DFT results

[PBEsol] Hf4NbCN4 (No. 160), V_Hf⁰ defect (site 2 of 4), 30-atom cell (remark: doubtful: it relaxed to a cell whose proportions differ from the given one's by over 8%): average DOS within approximately ±0.4 eV of the Fermi level = 0.221 states/eV per atom
[r2SCAN+rVV10] rutile VO2, Se_O defect, 12.5% Se: average DOS within approximately ±0.4 eV of the Fermi level = 0.275 states/eV per atom, degree of spin polarisation around EF = 99.46 %, M_tot per cell = 4 μB, largest local spin magnetic moment μ_spin = 1.114 μB
[r2SCAN+rVV10] Mn3Fe8Si5 (No. 221), Si_Fe⁰ defect, 32-atom cell (remark: doubtful): average DOS within approximately ±0.4 eV of the Fermi level = 0.473 states/eV per atom, degree of spin polarisation around EF = 74.67 %, M_tot per cell = 20 μB, largest local spin magnetic moment μ_spin = 2.943 μB
[PBEsol] Nb14MoRh (No. 123): average DOS within approximately ±0.4 eV of the Fermi level = 1.020 states/eV per atom
[HSE06] BaPd2P4 (No. 139): average DOS within approximately ±0.4 eV of the Fermi level = 0.171 states/eV per atom
[r2SCAN+D3(BJ)-ATM+SOC] WMo3Ru12 (P-6m2), neutral W-on-Ru antisite (next to 2 Mo, 8 Ru and 2 W), 48-atom cell: average DOS within approximately ±0.4 eV of the Fermi level = 0.922 states/eV per atom
[r2SCAN+SOC] Y2CuAs2 (No. 194), La_Y defect, 1 in 12: average DOS within approximately ±0.4 eV of the Fermi level = 0.307 states/eV per atom
[LDA] Ir2Si (No. 62), Cu_Si defect, 12.5% Cu: average DOS within approximately ±0.4 eV of the Fermi level = 0.551 states/eV per atom
[r2SCAN] Co2FeAl (No. 225), Li_Co defect, 12.5% Li: average DOS within approximately ±0.4 eV of the Fermi level = 0.347 states/eV per atom, degree of spin polarisation around EF = 1.55 %, M_tot per cell = 19.34 μB, largest local spin magnetic moment μ_spin = 2.929 μB
[r2SCAN+SOC] La8PtPd5 (No. 82): average DOS within approximately ±0.4 eV of the Fermi level = 0.942 states/eV per atom
[BEEF-vdW] Cu4Sn3Bi (No. 25), Sb_Sn defect (site 3 of 3), 8.33% Sb: average DOS within approximately ±0.4 eV of the Fermi level = 0.382 states/eV per atom
[r2SCAN] ScMnPt2 (No. 123): average DOS within approximately ±0.4 eV of the Fermi level = 0.341 states/eV per atom, degree of spin polarisation around EF = -58.80 %, largest local spin magnetic moment μ_spin = 4.022 μB
[r2SCAN] CoNi4Ag3 (No. 65): average DOS within approximately ±0.4 eV of the Fermi level = 0.916 states/eV per atom, degree of spin polarisation around EF = -68.61 %, largest local spin magnetic moment μ_spin = 2.180 μB, orbital magnetic moment of the most magnetic element = 0.071 μB
[r2SCAN] BaMg2Au (No. 160): average DOS within approximately ±0.4 eV of the Fermi level = 0.682 states/eV per atom
[HSE06] La2Ir4AsP3 (No. 115), V_Ir⁰ defect (site 3 of 3), 30-atom cell: average DOS within approximately ±0.4 eV of the Fermi level = 0.284 states/eV per atom
[PBEsol] Al (No. 71): average DOS within approximately ±0.4 eV of the Fermi level = 0.424 states/eV per atom
[mBEEF] Y4AuAg3 (P4/mmm), neutral Au interstitial, 32-atom cell: average DOS within approximately ±0.4 eV of the Fermi level = 0.609 states/eV per atom
[HSE06] Ge3Bi2S6 (Cm), Cl substituting for S (site 3 of 6), 1 in 18: average DOS within approximately ±0.4 eV of the Fermi level = 0.144 states/eV per atom
[HSE06] ZrAuInSn (No. 47), V_In⁰ defect, 32-atom cell: average DOS within approximately ±0.4 eV of the Fermi level = 0.336 states/eV per atom
[HISS] V3Ni5 (No. 55), Vac_Ni⁰ defect (site 1 of 3), 32-atom cell: average DOS within approximately ±0.4 eV of the Fermi level = 0.558 states/eV per atom
[OFR2] gamma-Nb5Si3, Pt_Si defect, 1 in 12: average DOS within approximately ±0.4 eV of the Fermi level = 0.689 states/eV per atom
[PBEsol] HfZrN2 (No. 187), V_Zr⁰ defect, 48-atom cell: average DOS within approximately ±0.4 eV of the Fermi level = 0.257 states/eV per atom
[TASK] Nb2MoS5Se (No. 8): average DOS within approximately ±0.4 eV of the Fermi level = 0.579 states/eV per atom
[HSE06] La2Ag3Zn4In (No. 115), La_Zn⁰ defect (site 1 of 3), 30-atom cell: average DOS within approximately ±0.4 eV of the Fermi level = 0.554 states/eV per atom